Calculated properties

compound  space group  lab value  functional  result
orthorhombic Sn2SiO4  Cmcm  -  the Wannier-Mott model (on r²SCAN's masses and permittivity)  Wannier-Mott exciton binding energy 0.296 eV; Wannier exciton Bohr radius aX 5.5 Å
hexagonal Sc2Tc3Ru  P6_3/mmc  -  PBEsol with the coupling to phonons  electronic specific heat coefficient γ 29.75 mJ/(mol K²)
orthorhombic HgSO4  Pmn2_1  density 6.47 g/cm³ (rhombic, 293 K)  r²SCAN+D4  ρ 6.48 g/cm^3; formation energy with respect to competing phases -74 meV per atom
LuMgIn2  Cmcm  -  DFT-r2SCAN  formation energy -0.38 eV atom⁻¹
tetragonal Ba2Sr2As2O  I4/mmm  -  DFT-HSE06  calculated smallest direct band-gap energy Eg,dir 1.21 eV
rhombohedral CsVF6  R-3  -  DFT-r2SCAN  ρ 3.64 g/cm^3; formation energy with respect to competing phases -150 meV per atom; atomisation energy per atom 4.44 eV atom⁻¹
monoclinic ordered Mg0.5Zn1.5TiO4  C2/m  -  DFT-HSE06  calculated VBM–CBM gap 4.08 eV
cubic Li2CuSb  F-43m  -  DFT-r2SCAN  volume per atom 15.6 Å3/atom
rhombohedral Zn3TeO6  R3  -  DFT-r2SCAN  electron Fröhlich coupling constant α 1.35; large-polaron binding energy Ep (electrons) 81.6 meV; Fröhlich hole–LO-phonon coupling constant α 4.61; large hole polaron binding energy 290.9 meV; ⟨ħω_LO⟩ 59 meV; high-frequency relative permittivity used in polaron modelling 4.25
tetragonal Ba2SrZr2O7  I4/mmm  -  DFT-r2SCAN  total magnetic moment per atom 0.00 μB per atom
cubic LiCaSb  F-43m  -  r²SCAN+rVV10  formation energy -0.98 eV atom⁻¹
chalcopyrite AgAlS2  -  -  DFT-r2SCAN  CBM effective mass 0.25 mₑ